DFT results

a-InGaZnO4 (low density, 4.75 g/cc), O atom (bonded to 1 In and 2 Ga at 1.84 to 2.11 Å) (the lower in coupling of 2 such), quenched sample no. 5, free of defects
functional: HSE06 on r2SCAN geometries
remark: such values missed their lab check; a learned potential made the glass
¹⁷O quadrupole coupling constant (C_Q): 5.28 MHz